Simulation summary

the product complex of the gas-phase ligand exchange Ir(acac)3 + AlH3 → IrH(acac)2 + AlH2(acac), singlet; acac: acetylacetonate / ωB97X-D3(BJ) / bond order (Mayer) of the additional O···Al bonding interaction between the reactants: 0.38 / net charge of the first reactant fragment from Hirshfeld population analysis: 0.04 e